Calculated properties

At the r2SCAN level, an O atom (bonded to 1 In and 3 Zn; 3.68 Å from the defect) at interstitial H (charge -1; as H on metal; nearest metals Zn at 1.7 Å, Zn at 1.7 Å, Zn at 2.6 Å, In at 3.0 Å and Zn at 3.1 Å) in amorphous In-Zn-O with In:Zn = 1:3 (remark: not checked against measurements; a learned potential made the glass; usually not the lowest form at this charge; includes a lasting rearrangement of the glass; without the cell's charged background, about 0.2 eV higher per unit of positive charge; with the core hole its sign may differ) shows an initial-state O 1s binding-energy shift (relative to its element's mean in the defect-free film) of -0.17 eV and an initial-state O 1s binding-energy shift (relative to the same atom without the defect) of 0.17 eV.

At the r2SCAN ΔSCF level, an O atom (of a hydroxyl; neighbours Zn at 1.95 Å (which has 4 O), In at 2.17 Å (4 O); H at 0.984 Å; 0.98 Å from the defect) at interstitial H (charge -1; as a hydroxyl; nearest metals Ga at 2.5 Å, Zn at 2.5 Å, In at 2.6 Å, In at 2.6 Å and Zn at 3.3 Å) in amorphous InGaZnO4 quenched at 3 K/ps (remark: a learned potential made the glass; it may ionize in a larger cell; metals trap two of the electrons, and in HSE06 such forms are almost never as stable as charge +1; without the cell's charged background, about 0.2 eV higher per unit of positive charge) shows a core-level O 1s binding-energy shift (relative to its element's mean in the defect-free film) of 0.02 eV.

According to RPBE//r2SCAN+rVV10, the reaction Be (adatom) + In (top layer) → Be (top layer) + In (adatom) (an adatom's exchange into the top layer) on bare InN(11-20) surface (1.40 nm² surface cell) (remark: not checked against measurements) has an activation barrier of 0.43 eV, a reverse barrier (from an intermediate) of 2.89 eV and an overall barrier (largest rise from any state to a later one) of 0.45 eV.

According to DD-PBE0 on HSE06 geometries, the Cu_i defect in α-Al2O3 (charge +2, spin 1/2, about Ci symmetry, nucleus: Al with 6 O at 1.82 to 2.07 Å, 3.7 Å from the atom with the most spin, mean of 4 alike) has a quadrupole coupling eQVzz/h of ²⁷Al of 3.18 MHz and a net spin on the atom (in its Voronoi cell) of 0.002 electrons.

At the rev-vdW-DF2//r2SCAN+rVV10 level, the reaction MoCl5 → MoCl4* + Cl* at a full inhibitor layer of diethyl disulfide (bound by Et2S2 → 2 C2H5S*; 2.6 per nm²), less one molecule per cell, on bare Mo(110) (1.54 nm² cell) (remark: not checked against measurements; the inhibitors move aside, over an unknown barrier) shows a reaction energy (from the separated reactants to the adsorbed products) of -6.25 eV.

At the optB88-vdW//rev-vdW-DF2 level, bond scission in adsorbed SiH3 yielding SiH2* + H* on the Ni/Si termination of NiSi(010) (Miller indices for b < a < c) (remark: the same calculation in rev-vdW-DF2 missed its lab check; a pose with a barely broken bond is lower) shows an activation barrier from the adsorbed reactant of 0.48 eV.

At the B3LYP-D4/C-PCM level, the second transition state in the aqueous cleavage of the Si-Si bond of SiH2(OH)-SiH(SiH3)2 (a cluster model of silicon) by water (3 further explicit waters, in pure water, direct path with no adduct; at this point: H transfer) shows a Si-Si distance (bond to the leaving group) of 4.538 Å and a magnitude of the imaginary frequency of 930 cm-1.

At the ωB97X-D3(BJ) level, gaseous IrH(PF3)⁻ (doublet, anion of: hydrido(trifluorophosphine)iridium) shows a Hirshfeld charge on the Ir atom of -0.42 e, a Hirshfeld charge on the H atom of -0.23 e, a Hirshfeld charge on the trifluorophosphine ligand of -0.35 e, a Hirshfeld spin population on the Ir atom of 1.03, a Hirshfeld spin population on the H atom of 0.00 and a Hirshfeld spin population on the trifluorophosphine ligand of -0.04.

At the LDA on r2SCAN+rVV10 geometries level, a capacitor at V = 0 (film: wurtzite AlN (0001), both electrodes: TiN (111) with Ti termination) (monodomain ferroelectric 6 cation layers thick, rocksalt-structured TiN strained to be commensurate with it, sharp interfaces) (remark: the same calculation in r2SCAN+rVV10 missed its lab check; the film is so thin that its interfaces distort its middle; sensitive to spin; includes any change in the interface's bonding) shows a change in the electron barrier on polarization switching (pointing away from the electrode minus toward it) of -0.21 eV.

At the r2SCAN+rVV10 level, one He atom in H-free amorphous silicon oxycarbide with 9 at.% C (Si42C10O64 model) (diffusion bottleneck of a single cell, in an Si12C1O11 ring, centered 2.86 Å from the closest atom of the guest-free glass, closest contact d(He–O) = 2.87 Å) (remark: not checked against measurements; the glass is a bond-switching model; the top is approximate, as no saddle converged) shows a barrier to permeation (highest point of the easiest path through the glass, relative to the free gas) of -0.02 eV, a barrier to diffusion (highest point of the easiest path through the glass, relative to the lowest site) of 0.02 eV and a zero-point correction to the barrier to permeation of 0.01 eV.

According to r2SCAN+rVV10, a 4-layer stack of MoS2 in AbA BcB CaC AcA stacking (sites lettered from the bottom, anions in capitals) (remark: not checked against measurements) has a valence band maximum relative to the vacuum above (at Γ) of -5.572 eV, a share of the valence band maximum on layer 1 from the bottom of 6 %, a share of the valence band maximum on layer 2 from the bottom of 34 %, a share of the valence band maximum on layer 3 from the bottom of 47 %, a share of the valence band maximum on layer 4 from the bottom of 13 % and a conduction band minimum relative to the vacuum above (at K) of -4.495 eV.

According to rev-vdW-DF2, SiF2 adsorbed on the (131) surface of C54-phase TiSi2 with mixed Si/Ti termination (lattice parameters a < b < c) (remark: this method missed its lab check) has an adsorption energy (negative if bound) of -2.49 eV and a formation energy (against HF(g), SiH4(g) and H2(g)) of -3.59 eV.

At the r2SCAN+rVV10 level, tetragonal (P42/nmc) HfO2 with Zr on 75% of the cation sites (stress-free, one quasi-random Zr24Hf8O64 cell) (remark: this method missed its lab check) shows an energy relative to the polar Pca21 phase of 40.2 meV per formula unit.

At the RPBE level, F2 adsorbate on the clean (111) surface of copper (coverage 1.14 per nm², reacted: split into 2 × F (on Cu), 1 F-F bond opened) shows a shortest bond from adsorbate F to surface Cu of 2.05 Å.

At the rev-vdW-DF2 level, Rh(111) with adsorbed CHNH (remark: this method missed its lab check) shows a formation energy (against CH4(g), NH3(g) and H2(g)) of 0.96 eV.

According to r2SCAN, a stack of amorphous SiO2 on rutile SnO2(101) (interface number 1) (remark: one small model of the interface; the same calculation in HSE06 missed its lab check) has a valence band offset (VBM of rutile SnO2 less that of amorphous SiO2) of -0.10 eV and a conduction band offset (CBM of amorphous SiO2 less that of rutile SnO2) of 4.68 eV.

At the r2SCAN level, S in place of Si at the Σ = 5 (310) symmetric tilt grain boundary (tilt axis [001]) in fluorite NiSi2 (solute on the roomiest Si site, 0.92 nm² of boundary per solute atom) (remark: not checked against measurements) shows a segregation energy from a substitutional site in bulk NiSi2 (negative if bound) of -1.09 eV.

According to PBE0-D3(BJ)//ωB97X-D3(BJ), gaseous WHF (name: fluorohydridotungsten) (remark: not checked against measurements) has a vertical ionization energy of 8.58 eV, an adiabatic ionization energy of 8.35 eV and a vertical electron affinity of 0.94 eV.

According to B2GP-PLYP-D3(BJ)//ωB97X-D3(BJ), the gas-phase dissociative electron attachment e⁻ + InCl2(dmp) → InCl(dmp) + Cl⁻ (dmp: 3-dimethylaminopropyl) (remark: not checked against measurements) has a thermochemical threshold energy at 0 K of 0.69 eV.

According to transition-state theory on optB88-vdW//r2SCAN+rVV10 (no better than guessing on published processes), the initial uptake of bis(cyclopentadienyl)cobalt after the inhibitor aniline (100 Pa; a full layer wherever it stays) on bare Cu(111) vs. a-SiO2 (4.1 OH/nm²) (precursor partial pressure 10 Pa) (remark: r2SCAN+rVV10 missed its lab check on sticking probabilities; first steps on ideal surfaces, not a film's selectivity; one patch of a glass that a learned potential made; the slab has a lower form; this approach missed its lab check on selectivity; uptake on Cu(111) is rough) has a log10 of the uptake rate on Cu(111) over that on SiO2 (150 °C) of 2.2, a log10 of the uptake rate on Cu(111) over that on SiO2 (250 °C) of 0.6 and a log10 of the uptake rate on Cu(111) over that on SiO2 (350 °C) of -0.5.

At the B3LYP-D4/C-PCM with no outer waters level, the aqueous [TeO(HO2)2(OH)3]⁻ ion (octahedral, singlet, ligand bound by 2 O, protonated at O ×2; ligand, in any protonation state: peroxide) shows a highest harmonic wavenumber of 3741 cm-1.

According to r2SCAN on r2SCAN+rVV10 geometries, a C atom (in a molecule with no bond to the surface; bonded to 3 H and C; one of 4 alike) of intact adsorbed SiH3(NiPr2) on amorphous SiO2 with 4.1 OH per nm² (coverage 0.69 per nm²) (remark: one small patch, and a learned potential made the glass; the surface is metastable, as it has a lower form; at best metastable, as a reacted form is lower) has a Bader charge of C (ground state) of -0.01 e, a Bader charge of C (with the core hole, counting its charge) of -1.12 e, an adsorbate's gain of Bader electrons with the core hole (which overstates the charge transfer) of 0.05 and a range of the initial-state C 1s shifts over the like atoms (highest less lowest) of 0.60 eV.

At the transition-state theory with Eckart tunneling on ωB97M-V//ωB97X-D3(BJ) level, the gas-phase protolysis MoCl5 + CH3OH → Mo(CH3O)Cl4 + HCl (remark: this method missed its lab check on rates) shows a log10 of the reaction probability per collision (100 °C, high-pressure limit) of -5.7, a log10 of the reaction probability per collision (200 °C, high-pressure limit) of -5.6, a log10 of the reaction probability per collision (300 °C, high-pressure limit) of -5.5 and a log10 of the reaction probability per collision (400 °C, high-pressure limit) of -5.4.

At the r2SCAN+rVV10 level, the reaction Si-H + H2 → Si-H + H2 of one molecule with one Si-H bond in a-Si:H with 10 at.% H (H12Si108 model) (at one 1.5 Å bond picked for a low product, with the attacked Si bonded to 1 H and 3 Si, and the leaving H to 1 Si) (remark: barely checked against measurements; a learned potential made the glass; other bonds change too; some cells of the glass have a lower form; probably about 0.2 eV too low, to judge by coupled cluster on molecules; counted from a lower form of the glass) shows a transition-state energy (relative to the free gas and the empty glass) of 2.44 eV.